Simulation summary

1. Rh(111) clean surface, reaction WCl4* → WCl3* + Cl* (further dissociation; following WCl5 → WCl4* + Cl*; the grafted W is bonded to four Rh of the surface), 0.99 nm² slab cell: RPBE//r2SCAN+rVV10 (remark: not checked against measurements; its electronic state is in doubt; r2SCAN+rVV10's magnetism here may be an artefact) best-site reaction energy to the product, among the sites sampled -0.08 eV
2. reaction Ir(cod)(Cp)* → Ir(Cp)* + cod* on Ir(211), cod: 1,5-cyclooctadiene: rev-vdW-DF2 (remark: this method puts whole depositions too far uphill; an adsorbate's ring lies on the surface, and has nearly left its metal) ΔE_rxn (species adsorbed separately) -1.72 eV